Simulation summary

Calculations on Al$_3$InN$_3$P (space group Amm2) (constrained to the GaAl$_3$N$_3$P lattice) with DFT-HSE06 yield a DOS near E$_F$ (about ±0.2 eV) of 0.037 states/eV per atom.

With DFT-PBEsol, we obtain for Y2SiMoO8 (space group I-4) a total (electronic + ionic) dielectric constant of 17.0.

Calculations on InTi$_2$C MAX phase (-2.25% strain along [0001], no Poisson relaxation) with DFT-HSE06 yield a calculated electronic band gap of 0.00 eV. Measurements on unstrained InTi2C (P63/mmc) find a band gap of 0 eV (a metal, no gap).

Calculations on ordered ZrSi$_{0.25}$Ge$_{1.75}$ (space group Cm) with DFT-PBEsol yield a formation energy per atom of -0.70 eV/atom.

With DFT-PBEsol, we obtain for ScLiSeTe (space group P3m1) a wavenumber of the lowest-lying optical phonon at the Brillouin zone centre (negative if imaginary) of 91.30 1/cm, a direction-averaged optical dielectric constant of 8.413, a mean κ$_{lat}$ (T = 300 K) of 5.087 W/(m·K), a κ$_L$ perpendicular to c at 300 K of 6.653 W/(m·K), a κ$_L$ along the c axis at 300 K of 1.954 W/(m·K) and an average κ$_L$ at 300 K (isotopically pure) of 5.165 W/(m·K).

Calculations on Ta2NbV2 (space group Amm2) with DFT-r2SCAN yield a DOS near E$_F$ (about ±0.4 eV) of 1.494 states/eV per atom, an ω$_{max}$(Γ) of the simulation cell of 236.9 1/cm and an enthalpy of mixing ΔH$_{mix}$ from the I4/mmm end members Ta$_3$V$_2$ and Nb$_3$V$_2$ of 4.791 meV per atom.

With DFT-PBEsol, we obtain for Ga$_2$Pd (space group Fm-3m) a DOS near E$_F$ (about ±0.2 eV) of 0.370 states/eV per atom, an average Fermi velocity of 10.89 10⁵ m/s, a modulus of rigidity (Hill average) of 18.68 GPa, an E$_{Hill}$ of 53.01 GPa, a C$_{11}$ of 125.6 GPa and a C$_{12}$ of 100.1 GPa.

Calculations on AuPd (space group R-3m) with PBEsol+DMFT yield a calculated electronic band gap of 0.00 eV.

Calculations on TeSe$_2$ (space group C2) (uniaxially strained by +0.8% along [010]) with optPBE-vdW (remark: doubtful: it relaxed to a cell whose proportions differ from the given one's by over 8%) yield a wavenumber of the lowest-lying optical phonon at the Brillouin zone centre (negative if imaginary) of 98.38 1/cm.

With PET-OMat-S (machine-learned potential), we obtain for Al$_6$C$_3$TeS$_2$ (space group C2) an average volume per atom of 16.6 Å^3/atom.

With MS1, we obtain for Ba$_4$SbTe$_2$I (space group I4/mmm) a direction-averaged hole mass m$_h$ (harmonic mean) of 0.464 mₑ.

With DFT-HSE06, we obtain for SnGeSeTe (space group P4mm) (remark: doubtful: the cell's symmetry or starting geometry may have kept it from a lower structure) an average volume per atom of 28.1 Å^3/atom.